Calculated properties

At the r²SCAN+rVV10 level, a free-standing (01-11) film of 6 cation layers cut from hexagonal (P-3m1) La2O3 (indexed on a 3.9 × 3.9 × 6.1 Å cell, 2×1 cell, with 8 H2O taken up on each face per 55 Å² cell) (remark: not checked against measurements) shows an average Bader charge of surface H₂O bonded to 2 cations of -0.06 e.